First-principles data

Sc3Cu2Zn4 [C2/m]
functional: r²SCAN
bulk modulus B: 92 GPa

monoclinic Na2H2P2O6·6H2O [C2/c]
functional: r2SCAN+rVV10
bulk modulus B: 34 GPa

tetragonal Pt5SnGe [P4/mmm]
functional: r²SCAN
bulk modulus B: 214 GPa

CuNi2TeO6 [P1]
functional: r2SCAN+U
bulk modulus B: 170 GPa

orthorhombic InSiP3 [Pnma]
functional: r²SCAN
bulk modulus B: 76 GPa

tetragonal CrMnPd6 [P4/mmm]
functional: r²SCAN
bulk modulus B: 164 GPa

Na2PbBr4 [Cmmm]
functional: r2SCAN+rVV10
bulk modulus B: 16 GPa

hexagonal Ti3NiIr2Ga3 [P-62m]
functional: r²SCAN
bulk modulus B: 189 GPa

monoclinic CaCuSbSe3 [P2_1/m]
functional: r²SCAN
bulk modulus B: 46 GPa

cubic CeRh3 [Pm-3m]
functional: r²SCAN
bulk modulus B: 186 GPa

ZnScInO4 [Imma]
functional: r²SCAN
bulk modulus B: 160 GPa

tetragonal CaPtAuAl2 [P4/nmm]
functional: r²SCAN
bulk modulus B: 101 GPa